DFT results

rhombohedral TlInBr3 (space group R3, No. 146), aluminum dopant on a thallium site (site 1 of 2), 1-in-6 replacement by r2SCAN meta-GGA -> energy of substitution 1.96 eV
rhombohedral Cd3HgZn3Te7 (space group R3m, No. 160), magnesium dopant on a zinc site (site 1 of 3), 1-in-9 replacement by HSE06 hybrid DFT (remark: doubtful: it includes the strain energy of another functional's geometry) -> energy of substitution -0.92 eV